With r2SCAN+rVV10//rev-vdW-DF2, we obtain for *RuHCl(CO)₃ → *RuCl(CO)₃ + *H over Ru(0001) (remark: this method puts whole depositions too far uphill; a ligand is bound by another atom than usual) a reaction energy for separately adsorbed reactants and products of -0.61 eV.